DFT results

LDA run on As₂OSe₂ in P4/nmm finished: energy of formation = -0.34 eV/atom
PBEsol run on Al₂B₄N₅P in Cm (remark: doubtful: it includes the strain energy of another functional's geometry) finished: energy of formation = -0.82 eV/atom
PBE run on LaLuV2O8 in I-4m2 finished: energy of formation = -2.98 eV/atom
PBEsol run on CdZn2O3 in Cm finished: energy of formation = -1.31 eV/atom